Computed values

We ran r²SCAN on an In atom (bonded to 5 O at 2.05 to 2.17 Å) in InGaZnO4 in a low-density amorphous state at 5.24 g/cm³ (defect-free, quenched sample 7) (remark: such values missed their lab check, which had only other elements; a learned potential made the glass) and found that its C_Q(¹¹⁵In) is 203 MHz and its asymmetry parameter of the nuclear quadrupole interaction is 0.37.